{"compound": "tetragonal Ru₄VSc₃", "space_group": "P4/mmm, tetragonal", "system": "Nb_Sc defect (14-fold site), 1 out of 12", "method": "DFT-HSE06", "density of states within about 0.4 eV of the Fermi level [states/eV per atom]": 0.300}
{"compound": "Rb5TlCl2Br4", "space_group": "Cm", "method": "PET-OMat-S (machine-learned potential)", "shear modulus (Hill average) [GPa]": 6.53, "Young's modulus (Hill average) [GPa]": 16.81, "highest zone-centre vibration of the computed cell [cm⁻¹]": 128.5, "energy of mixing from Tl3ClBr2 and Rb3ClBr2 in the P-3m1 structure [meV/atom]": 0.808, "Poisson's ratio (Hill average)": 0.286, "longitudinal speed of sound in a polycrystal [km/s]": 2.503}
{"compound": "cubic VAg₃Te₄", "space_group": "P-43m, cubic", "system": "Bi_Te defect, 1 out of 16", "method": "DFT-PBEsol", "remark": "doubtful", "substitution energy [eV]": 1.32}
{"compound": "In3Al3PAs5", "space_group": "Pm", "method": "r2SCANh", "calculated widest gap near the Fermi level [eV]": 1.661, "calculated gap between filled and empty levels [eV]": 1.661}
{"compound": "Mg3La2Zn3", "space_group": "R3m", "method": "DFT-r2SCAN", "lattice constant a [Å]": 5.067, "lattice constant c [Å]": 24.81}
{"compound": "ZrSn3S7Te", "space_group": "P3m1", "system": "neutral S vacancy (site 3 of 7), 36-atom cell, from the pure elements", "method": "rVV10", "remark": "doubtful: this method may have relaxed the cell to another structure than the given one", "defect formation energy [eV]": 1.26}
{"compound": "orthorhombic ZnAg₃Sr₂", "space_group": "Fmmm, orthorhombic", "system": "Ba_Sr defect (next to 8 Ag and 4 Zn), 1 out of 12", "method": "DFT-r2SCAN", "density of states within about 0.4 eV of the Fermi level [states/eV per atom]": 0.502}
{"compound": "SnGe", "space_group": "P63/mmc", "method": "DFT-r2SCAN", "energy of formation [eV per atom]": 0.03}
{"compound": "rhombohedral Cd₆MgSe₆Te", "space_group": "R3m, rhombohedral", "system": "neutral V_Cd defect (site 5 of 6), pure-element reservoirs, 42-atom supercell", "method": "DFT-r2SCAN", "defect formation energy [eV]": 3.95}
{"compound": "Ba2Nb5O9", "space_group": "P4/mmm", "system": "Na substituting for Ba, 1 in 4", "method": "PBEsol+DMFT", "largest lasting moment of a d shell in the paramagnet [μB]": 0.151, "largest instantaneous moment of a d shell [μB]": 1.545}
{"compound": "tetragonal ordered In₀.₄Ga₀.₄Al₀.₂Sb", "space_group": "I-4m2, tetragonal", "system": "Si_Ga defect, 1 out of 6", "method": "DFT-r2SCAN", "lattice constant a [Å]": 4.474, "lattice constant c [Å]": 31.53, "mean distance from the doped site to its 4 nearest neighbours [Å]": 2.653, "change in volume per atom [%]": 0.496}
{"compound": "Hf2CN", "space_group": "R3m", "system": "neutral Hf vacancy (next to 1 C and 3 N), 28-atom cell, from the pure elements", "method": "DFT (LDA)", "remark": "doubtful: it includes the strain energy of another functional's geometry", "defect formation energy [eV]": 4.37}
{"compound": "MgNb2Rh3", "space_group": "P4/mmm", "system": "(110) surface, 8.3 Å film", "method": "DFT-HSE06", "work function [eV]": 4.41}
{"compound": "Heusler AlCo₂Ti", "space_group": "Fm-3m, cubic", "system": "Mn_Ti defect, 1 out of 8", "method": "DFT-PBEsol", "lattice constant a [Å]": 5.747, "mean distance from the doped site to its 8 nearest neighbours [Å]": 2.478, "change in volume per atom [%]": -0.797}
{"compound": "monoclinic SnPb₅S₆(010) surface", "space_group": "C2/m, monoclinic", "system": "18.7 Å thick", "method": "DFT-r2SCAN", "calculated band gap [eV]": 0.15}
{"compound": "monoclinic ordered YTa₀.₅Nb₀.₅O₄", "space_group": "P2, monoclinic", "method": "DFT-PBEsol", "bulk modulus [GPa]": 160}
{"compound": "orthorhombic calcium peroxide (CaO₂)", "space_group": "Pna2₁, orthorhombic", "system": "(100) facet, 14.0 Å thick", "method": "DFT-HSE06", "electron affinity [eV]": 1.21}
{"compound": "orthorhombic GaCu₂LiS₄", "space_group": "Fmm2, orthorhombic", "method": "DFT-PBEsol", "volume [Å³ per atom]": 18.2}
{"compound": "orthorhombic Ti₂CaO₄", "space_group": "Cmcm, orthorhombic", "system": "Sr_Ca defect, 1 out of 6", "method": "PET-OMat-S (machine-learned potential)", "substitution energy [eV]": 0.65}
{"compound": "orthorhombic CuPd₆Fe₂(100) surface", "space_group": "Fmmm, orthorhombic", "system": "5.8 Å thick", "method": "DFT-HSE06", "calculated band gap [eV]": 0.00}
{"compound": "La3Ag2Zn", "space_group": "P4/mmm", "method": "r2SCAN+SOC", "remark": "doubtful: it includes the strain energy of another functional's geometry", "energy of formation [eV per atom]": -0.30}
{"compound": "rhombohedral CoMn₃Si₄", "space_group": "R3, rhombohedral", "system": "Ni_Co defect, 1 out of 4", "method": "DFT-PBEsol", "density of states within about 0.4 eV of the Fermi level [states/eV per atom]": 0.796, "spin polarisation near the Fermi level [%]": -2.72, "net spin moment of the cell [μB]": 5.837, "largest spin moment on one atom [μB]": 0.552}
{"compound": "tetragonal ordered CdS₀.₂Se₀.₈(100) surface", "space_group": "I-4m2, tetragonal", "system": "4.3 Å thick", "method": "DFT-HSE06", "ionization potential [eV]": 6.29}
{"compound": "Ti4Nb3C3N4", "space_group": "I4mm", "system": "P substituting for N (next to 1 Nb and 5 Ti), 25% P", "method": "LAK", "remark": "doubtful: the average over energy may be far from the value at the Fermi level itself, and can even change the other way", "density of states within about 0.4 eV of the Fermi level [states/eV per atom]": 0.394}
{"compound": "triclinic BiY₃O₃", "space_group": "P-1, triclinic", "system": "S_O defect (site 3 of 3), 1 out of 12", "method": "DFT-r2SCAN", "remark": "doubtful", "substitution energy [eV]": 2.68}
{"compound": "tetragonal Pd₃Sc₂Mg", "space_group": "P4/mmm, tetragonal", "system": "neutral V_Pd defect (next to 4 Mg, 6 Pd and 4 Sc), pure-element reservoirs, 24-atom supercell", "method": "DFT-HSE06", "remark": "doubtful: it includes the strain energy of another functional's geometry", "defect formation energy [eV]": 2.24}
{"compound": "V3C", "space_group": "Cmcm", "system": "Cr substituting for V (15-fold site), 1 in 18", "method": "DFT-HSE06", "density of states within about 0.4 eV of the Fermi level [states/eV per atom]": 0.337}
{"compound": "tetragonal Ga₄Rh₅Ti", "space_group": "P4/mmm, tetragonal", "method": "PET-OMAD-S (machine-learned potential)", "bulk modulus [GPa]": 192}
{"compound": "orthorhombic Ga₃K", "space_group": "F222, orthorhombic", "system": "Ge_Ga defect (6-fold site), 1 out of 18", "method": "DFT-r2SCAN", "lattice constant a [Å]": 8.743, "lattice constant b [Å]": 8.874, "lattice constant c [Å]": 14.76, "mean distance from the doped site to its 6 nearest neighbours [Å]": 2.711, "change in volume per atom [%]": 0.068}
{"compound": "rhombohedral scandium(III) sulfide (Sc₂S₃)", "space_group": "R-3c, rhombohedral", "method": "DFT-HSE06", "lattice constant a [Å]": 6.453, "lattice constant c [Å]": 17.56}
{"compound": "Zn₅Pd₆Y", "system": "thin (010)-oriented layer, film thickness ca. 12 Å, Miller indices {110} in the underlying tetragonal lattice, Ni substitution at the outermost Pd positions", "method": "DFT-PBEsol", "density of states within about 0.2 eV of the Fermi level [states/eV per atom]": 0.486}
{"compound": "tetragonal Al₂GaP₂Sb(100) surface", "space_group": "I-4m2, tetragonal", "system": "8.0 Å thick", "method": "WC", "ionization potential [eV]": 4.87}